Q: What does rev-vdW-DF2 give for MgTlInSnS4 (space group I222) (remark: doubtful: the cell and its end members may not have kept one structure)?
A: The excess enthalpy over a mechanical mixture of I-42m MgTl2SnS4 and I-42m MgIn2SnS4 is 0.871 meV per atom.